First-principles data

Q: What does HSE06 give for Si dangling bond (Ge, O, Si back bonds) near the interface in HfO<sub>2</sub>/SiO<sub>2</sub>/Si<sub>0.75</sub>Ge<sub>0.25</sub>(001) strained to match Si (0.6 Å into the Si0.75Ge0.25 from interface 1, the upper (001) face of Si0.75Ge0.25 against SiO2, total charge 0, reaction: Si• + H2S → Si-SH + H) (remark: one path at one site in one model; the released atom ends up bonded, not free; an end point may not be fully relaxed; not checked against measurements)?
A: The energy of the initial state relative to the neutral dangling bond alone and H2S in the gas is 0.98 eV.